{"compound": "Sr3In2Ge", "space_group": "Cmcm", "method": "r2SCAN+rVV10", "share of sunlight that a flat surface absorbs [%]": 53, "plasmonic quality −ε1/ε2 at 633 nm": 0.00, "reflectance at 633 nm [%]": 45, "transmittance of daylight through a film 10 nm thick [%]": 28, "contrast of the reflectance between polarisations at 633 nm [points]": 24}
{"compound": "FO3SbTe", "space_group": "P21", "method": "r2SCAN+D4", "magnetic moment [μB per atom]": 0.00}